Simulation summary

wurtzite aluminium nitride (space group P63mc), defect pair of aluminum-site titanium and hydrogen at an interstitial site, charge -2, spin 1, about Cs symmetry, nucleus: Al with 4 N at 1.85 to 1.90 Å, 3.13 Å from the atom with the most spin by r2SCAN on HSE06 geometries -> ²⁷Al C_Q -3.21 MHz, net spin within the atom's Voronoi cell 0.008 electrons
α-aluminum(III) oxide (space group R-3c), defect pair of aluminum-site carbon and aluminum-site zirconium, charge +1, spin 1/2, about C3 symmetry, nucleus: Al with 6 O at 1.77 to 2.21 Å, 3.0 Å from the atom with the most spin, mean of 3 alike by r2SCAN on HSE06 geometries (remark: this charge is never the stable one; the sign means little, as η is near 1) -> ²⁷Al C_Q -6.95 MHz